Within MACE-MPA-0 (machine-learned potential), monoclinic TaWAl6 [C2/m, #12] is found to have a shear modulus (Hill average) of 106.2 GPa, a Young's modulus (Hill average) of 261.4 GPa, a Poisson's ratio (Hill average) of 0.231, a longitudinal speed of sound in a polycrystal of 6.402 km/s, a transverse speed of sound in a polycrystal of 3.789 km/s and an elastic Debye temperature of 509.2 K.

monoclinic RuCo2Pt4Ni [P2/m, #10] was studied in r²SCAN, where its net moment equals 0.85 μB/atom.

trigonal Eu2H3Cl [P-3m1, #164] (under biaxial strain of +1.6% in the (0001) plane) was studied in HSE06, where its calculated band gap equals 1.36 eV.

Within HSE06, rhombohedral Na2O (sodium oxide) [R-3m, #166] is found to have an energy of formation of -1.11 eV/atom. When Na2O (anti-fluorite, Fm-3m) is measured, the formation enthalpy is -99.4 kcal/mol, or -1.44 eV/atom (298 K).

tetragonal Na2Fe2OSe2 [I4/mmm, #139] (udud magnetic order) was studied in LDA, where its net moment equals 0.00 μB/atom.

chalcopyrite CuBSe2 [I-42d] was studied in PBEsol, where its onset of strong absorption (10 per μm) equals 2.437 eV, its reflectance at 589 nm equals 35.08 %, its refractive index at 589 nm equals 3.905, its extinction coefficient at 589 nm equals 0.067, its refractive index at 193 nm equals 2.554 and its extinction coefficient at 193 nm equals 2.103.

C14H14F2N2OZn [P-1] was studied in rVV10, where its energy of formation equals -0.34 eV/atom.

Within rVV10, trigonal WMo2VSe8 [P3m1, #156] (remark: without LO-TO splitting) is found to have a top optical phonon of 329 cm-1.